## H-terminated Si(001)-(2×1), band of the scissor of BH2 bonded to two Si (one mode per cell) at the reacting site after the step BH3(g) + H* → BH2* + H2(g) (at a surface Si atom), supercell cross-section 2.4 nm²
DFT-PBEsol results
remark: not checked against measurements; the product may have lower forms
infrared intensity (per cell, field normal to the surface): 3.2 km/mol

## (101)-oriented alpha-cristobalite SiO2 with 4.9 Q3 Si-OH surface sites per nm², band of the symmetric N-C stretch of CH3 bonded to N (mixed with the rock of CH3 bonded to N; 2 modes per cell) at the reacting site after the step O-H* + HfCp(NMe2)3 → O-Hf(C5H5)(NMe2)2* + HNMe2, supercell cross-section 1.6 nm²
DFT-PBEsol results
remark: not checked against measurements; the product may have lower forms
infrared intensity (per cell, field normal to the surface): 37 km/mol

## β-phase Si3N4 (0001) surface with areal densities of 6.0 NH2/nm² and 6.0 NH/nm², band of the twist of NH2 bonded to two Si (mixed with the Mo-N stretch of N bonded to Mo and Si; Si-N stretch of N bonded to Mo and Si; the lower in wavenumber of 2 such; one mode per cell) at the reacting site after the step N-MoF5* + N2H4 → N-MoF4(NHNH2)* + HF (earlier: MoF6 binds at N-H and loses F as HF; one surface proton had also moved), supercell cross-section 1.5 nm²
rev-vdW-DF2 results
remark: not checked against measurements; the product may have lower forms
infrared intensity (per cell, field normal to the surface): 190 km/mol